Calculated properties

Within r²SCAN, monoclinic CaNbSi2O7 in No. 5 is found to have an electrons per atom (filled shells, Nb 4d) of 2.8, a band centre from the valence band top (filled shells, Nb 4d) of -5.16 eV, an electrons per atom (filled shells, Si 3p) of 0.9, a band centre from the valence band top (filled shells, Si 3p) of -7.54 eV, an electrons per atom (filled shells, O 2p) of 5.1 and a band centre from the valence band top (filled shells, O 2p) of -5.90 eV.